Simulation summary

crystal & space group & system & theory & remark & surface energy σ [J/m^2] \\
\hline
Al$_3$TaTi$_2$ & Pmmm & (110) surface, 9.2-Å-thick slab & RPBE & doubtful: it includes the strain energy of another functional's geometry & 1.74 \\